DFT results

When the splitting of surface-bound RuCl into adsorbed ruthenium and chlorine atoms on Ru(0001) is calculated with r²SCAN+rVV10//rev-vdW-DF2 (remark: the same calculation in rev-vdW-DF2 missed its lab check), the activation barrier from the adsorbed reactant is 0.39 eV.
When the reaction Mo(PhMe)* → Mo(cyclo[C(CH2)CHCHCHCHCH])* + H* on Mo(110) is calculated with RPBE//rev-vdW-DF2, the activation barrier from the adsorbed reactant is 0.52 eV.
We ran rev-vdW-DF2 on the reaction cyclo[CH(O)CHCHCHCHCH]* → CHCHCHCHCHCHO* on Rh(111) (remark: this method missed its lab check) and found that its activation barrier from the adsorbed reactant is 0.89 eV.
When the decomposition of surface-bound Al(N(CH3)3) to an adsorbed aluminum atom and adsorbed N(CH3)3 on the iridium (111) surface is calculated with rev-vdW-DF2 (remark: this method missed its lab check), the activation barrier from the adsorbed reactant is 1.33 eV.